Computed values

Crystal & Space group & System & Theory & Remark & Result \\
\hline
Cs1 I4 In2 Tl1 & P2/m & substitutional barium on the cesium site, 1 of 4 replaced & HSE06 hybrid DFT & doubtful: the k-mesh, or the interpolation on it, may be too coarse & calculated largest energy gap near the Fermi level 2.608 eV \\
Ag1 Ba1 Mg1 & Pnma & substitutional indium on the magnesium site, 1 of 8 replaced & r2SCAN meta-GGA & - & a 8.096 Å; b 4.910 Å; unit-cell parameter c 9.236 Å; avg. dopant–NN distance (4 neighbors) 3.066 Å; lattice volume change on a per-atom basis -0.643 % \\
Co1 Rh2 Se4 & Fd-3m & - & SevenNet-0 (machine-learned potential) & - & arithmetic mean of the Voigt and Reuss shear moduli 17.18 GPa; Young's modulus (Voigt–Reuss–Hill average) 48.29 GPa; single-crystal elastic constant C11 109.9 GPa; single-crystal elastic constant C12 72.91 GPa; single-crystal elastic constant C44 16.36 GPa; Γ-point frequency of the computational cell's topmost phonon branch 211.2 cm^-1 \\
In5 P4 Sb1 & I-4m2 & - & DFT (PBEsol) & - & bulk modulus 60 GPa \\
Al2 Hf1 Ti2 & - & (100) film, ≈7-Å-thick layer with the outermost Al substituted by Ga, indices in the ordered crystal's lattice basis & r2SCAN meta-GGA & - & near-Fermi-level density of states (DOS, window half-width ≈ 0.2 eV) 1.051 states/eV per atom \\
Ru5 Ta4 Zn1 & P4/mmm & - & DFT-LDA & doubtful & near-Fermi-level density of states (DOS, window half-width ≈ 0.2 eV) 0.855 states/eV per atom \\
Co2 Ni6 Sc1 Ti3 & Cm & - & HSE06 hybrid DFT & doubtful: a missing or small moment may come from starting with too little spin, or none & near-Fermi-level density of states (DOS, window half-width ≈ 0.4 eV) 0.618 states/eV per atom \\
Ge1 Ru2 Si1 Y1(100) surface & I4mm & 6.2 Å slab & DFT (PBEsol) & - & calculated electronic band gap 0.00 eV \\
Al4 As5 Ga2 Sb1 & R3 & - & HSE06 hybrid DFT & - & calculated largest energy gap near the Fermi level 1.454 eV; calculated energy of the lowest unoccupied state relative to the highest occupied state 1.454 eV \\
Al1 Au5 & - & (10-10) film, thickness ≈ 13 Å, indexed as {11-20} in the underlying hexagonal cell, Ag substituted for the outermost Au & HISS & - & near-Fermi-level density of states (DOS, window half-width ≈ 0.2 eV) 0.303 states/eV per atom \\
CsHg2InSe4 & I222 & (001) surface, 13.8 Å film & SOGGA & doubtful: it includes the strain energy of another functional's geometry & surface energy per unit area 0.11 J/m^2 \\
Ag4 In8 Sr1 & C2/m & neutral interstitial hydrogen, supercell size: 26 atoms, reference: pure elements & r²SCAN+SOC & doubtful: it includes the strain energy of another functional's geometry & formation energy 0.76 eV \\
C4 Si3 Ti1 & P3m1 & substitutional vanadium on the titanium site (site 1 of 2), 12.5% V-doped & PBEsol+DMFT & - & max. long-lived d moment (PM state) 0.190 μB; max. instantaneous d moment 1.680 μB \\
famatinite Cu3SbS4 & - & substitutional manganese on the antimony site, 1 of 4 replaced & optB88-vdW & - & near-Fermi-level density of states (DOS, window half-width ≈ 0.4 eV) 0.413 states/eV per atom; spin polarization around the Fermi energy 13.76 %; M_tot per cell 2.39 μB; maximum spin magnetic moment on a single atom 3.146 μB \\
Cu4 Mg1 Sc1 & F-43m & - & DFT-LDA & doubtful: it includes the strain energy of another functional's geometry & ΔEf -0.23 eV/atom \\
Cl6 K3 Sc1 & R-3 & substitutional lead on the scandium site, 1 of 4 replaced & r2SCAN meta-GGA & - & M_tot per cell 1 μB; maximum spin magnetic moment on a single atom 0.222 μB \\